Simulation summary

1. Si(001)-(2×1), bare except at the reaction site, reaction Cl* + H* → HCl(g) (recombinative desorption) at facing atoms of two dimer rows (Si-Cl and Si-H), 2.36 nm² surface cell: r2SCAN+rVV10 zero-point energy correction to the activation energy -0.10 eV
2. amorphous SiO2 with a surface OH density of 4.1 nm⁻², etch step (*O)2SiF2 + HCOOH(g) → (*O)SiF2(OCHO) + *OH (HCOOH breaking the Si-O back bond; once the site has reacted with 1 HF), Si center, neighbors before reaction F (1.57 Å), F (1.58 Å), O (1.60 Å) and O (1.61 Å), scission of the 1.61 Å bond, 1.45 nm² cell: r2SCAN+rVV10 (remark: one patch of a glass that a learned potential made; one site of one small amorphous model; the surface is metastable, as it has a lower form) zero-point contribution to the activation barrier measured from the adsorbed reactant -0.03 eV, zero-point vibrational energy (ZPVE) contribution to the transition state energy relative to isolated reactants 0.02 eV, zero-point vibrational energy (ZPVE) correction to the pre-reaction adsorption energy 0.05 eV, ZPE correction to the reaction energy (separated reactants → product) 0.02 eV
3. Si(111) surface with all other surface sites capped by H, reaction CH3* + H* → CH4(g) (recombinative desorption) at two neighbouring top atoms (Si-CH3 and Ge-H), 1.15 nm² surface cell: r2SCAN+rVV10 zero-point energy correction to the activation energy -0.12 eV